Simulation summary

| crystal | system | theory | remark | result |
|---|---|---|---|---|
| α-cristobalite SiO2(101) at 4.9 OCH3/nm² | etch step (*O)3Si(OCH3) + H2O(g) → (*O)2Si(OCH3)(OH) + *OH (H2O breaking the Si-O back bond), lateral cell size: 1.63 nm² | RPBE//r2SCAN+rVV10 | not checked against measurements | reactant adsorption energy (negative if bound) 0.03 eV; energy change on forming the product from the separated reactants 0.67 eV; E(product) − E(separated reactants) at the best site found 0.54 eV |
| Si(100)-(2×1), with one F on each dimer atom | etch step (*Si)2(*SiF)GeF + HF(g) → (*Si)2GeF2 + *SiHF (HF breaking the Ge-Si dimer bond; Ge in place of the reacting Si atom), 1.18 nm² cell | rev-vdW-DF2//r2SCAN+rVV10 | not checked against measurements | adsorption energy before reaction (negative if bound) -0.50 eV |
| β-phase Si3N4 (10-10) surface functionalized with NH2 at 4.5 groups/nm² and NH at 4.5 groups/nm² | etch step (*N)3SiF + H2O(g) → (*N)2SiF(OH) + *NH (H2O breaking the Si-N back bond), lateral cell size: 1.32 nm² | rev-vdW-DF2//r2SCAN+rVV10 | not checked against measurements | reactant adsorption energy (negative if bound) -0.65 eV; E(product) − E(separated reactants) at the best site found -0.35 eV |
| H-terminated Ge(001)-(2×1) except at the reaction site | reaction Si(SiH3)4(g) → Si(SiH3)3* + SiH3* (dissociative adsorption) at the two atoms of one dimer (bare Ge and bare Ge), 2.56 nm² simulation cell | HSE06-D3(BJ)//r2SCAN+rVV10 with a ωB97M-V cluster correction | not checked against measurements | adsorption energy before reaction (negative if bound) -0.80 eV; E(product) − E(separated reactants) -2.60 eV |
| bare α-Al2O3(0001) | reaction SiH2(NHtBu)2 → SiH2(NHtBu)* + NHtBu* (dissociative adsorption), computational cell spanning 1.37 nm^2 | RPBE//r2SCAN+rVV10 | not checked against measurements; includes a rearrangement of the surface; that state lies past the path's highest saddle | reactant adsorption energy (negative if bound) -1.27 eV |
| Si0.5Ge0.5(100), with OH on each dimer's Si and H on its Ge, on alternate sides of the row | reaction O-H* + ZnEt2 → O-ZnEt* + C2H6 (first ligand exchange), 1.22 nm² simulation cell | ωB97M-V//r2SCAN+rVV10 with a CCSD(T) cluster correction | not checked against measurements; one random arrangement of the alloy | adsorption energy before reaction (negative if bound) -0.84 eV; reaction energy from separated reactants to separated products -1.43 eV; pre-desorption reaction energy, from separated reactants to adsorbed products -1.71 eV; desorption energy of the gaseous product 0.28 eV |
| bare monoclinic HfO2(-111) | ligand transfer O* + Hacnac → O-H* + acnac* (acnac = 4-iminopent-2-en-2-olate), which hands acnac to a top Hf atom (originally bonded to 6 O), 1.31 nm² cell | ωB97M-V//r2SCAN+rVV10 | not checked against measurements | adsorption energy before reaction (negative if bound) -2.30 eV; energy of the product relative to the separated reactants -2.47 eV; reaction energy for the most stable surface form found, from separated reactants to product -2.74 eV |
| H-terminated Ge(001)-(2×1) except at the reaction site | reaction Si3H8(g) → SiH(SiH3)2* + H* (dissociative adsorption; SiH(SiH3)2 goes to the Ge atom and H to the Sn atom) at the two atoms of one dimer (bare Ge and bare Sn), 2.56 nm² simulation cell | rev-vdW-DF2//r2SCAN+rVV10 | not checked against measurements | adsorption energy before reaction (negative if bound) -0.56 eV; E(product) − E(separated reactants) -1.26 eV |